Calculated properties

Compound & System & Method & Remark & Adsorbate-induced vacuum level shift relative to the adsorbate-free surface [eV] \\
\hline
amorphous SiO2 with a surface OH density of 4.1 nm⁻² & adsorbed product of the step O-H* + Hf(NEtMe)4 → O-Hf(NEtMe)3* + HNEtMe, surface coverage 0.69 nm⁻² & r²SCAN on r²SCAN+rVV10 geometries & one small patch, and a learned potential made the glass; the surface is metastable, as it has a lower form; the product may have lower forms & -0.58 \\